First-principles data

## amorphous InGaZnO4, O atom (bonded to 3 In and 1 Zn; 2.39 Å from the defect) at interstitial H (charge -1; as H on metal; nearest metals Ga at 1.6 Å, In at 2.5 Å, In at 2.8 Å, In at 3.1 Å and Ga at 3.2 Å)
r²SCAN results
remark: not checked against measurements; a learned potential made the glass; usually not the lowest form at this charge; without the cell's charged background, about 0.2 eV higher per unit of positive charge; with the core hole its sign may differ
initial-state O 1s binding-energy shift (relative to its element's mean in the defect-free film): -0.27 eV
initial-state O 1s binding-energy shift (relative to the same atom without the defect): -0.30 eV